compound	space group	system	functional	remark	ΔE_sub [eV]
cubic TiAu2Al	Fm-3m, #225	Pt_{Au}, 1 in 16	r2SCAN	-	-1.16
L10 CoPt	P4/mmm, #123	Sb_{Co}, 1 in 16	r2SCAN+rVV10	doubtful: it includes the strain energy of another functional's geometry	0.05
In2Si2O7	C2/m	Sb substituting for In, 1 in 10	r2SCAN	doubtful	2.12
tetragonal Sc3NiAu2	P4/mmm, #123	Cd_{Au}, 1 in 8	PBEsol	doubtful	1.07
monoclinic Ag2FeSiS4	Pc, #7	In_{Si}, 1 in 4	LDA	doubtful: it includes the strain energy of another functional's geometry	0.54
tetragonal ZrWO4	I4_1/amd, #141	Ta_{Zr}, 1 in 4	PBEsol	-	3.00
Pd5SnSi	P4/mmm	Ge substituting for Si, 1 in 4	r2SCAN	-	0.65
Y6RuIn2	P31m	Cd substituting for In, 1 in 6	TM	doubtful: it includes the strain energy of another functional's geometry	0.70
tetragonal ScZrS	P4/nmm, #129	Mo_{Sc}, 1 in 8	r2SCAN	-	3.16
Mg3Zr2Ga3	Pmmm	Cd substituting for Mg (site 1 of 3), 1 in 12	r2SCAN-L	doubtful: it includes the strain energy of another functional's geometry	0.02
Pd2InGa	P63/mmc	Cd substituting for In, 1 in 8	optB88-vdW	doubtful: it includes the strain energy of another functional's geometry	0.33
monoclinic Nb3B4	C2/m, #12	Ta_{Nb} (7-fold site), 1 in 15	r2SCAN+SOC	doubtful: it includes the strain energy of another functional's geometry	-0.02
triclinic In2GaAs2Sb	P1, #1	Sn_{Ga} (next to 3 As and 1 Sb), 1 in 6	vdW-DF2	-	0.51
Pt3In2	P63/mmc	Sb substituting for In (site 3 of 3), 1 in 16	PET-OMat-S (machine-learned potential)	-	0.47
monoclinic Ga6AlP2As5	Cm, #8	Zn_{Ga} (site 6 of 6), 1 in 12	SG4	doubtful: it includes the strain energy of another functional's geometry	0.84
HgZnSe2	P-4m2	Br substituting for Se, 1 in 16	HSE06	doubtful: it includes the strain energy of another functional's geometry	0.77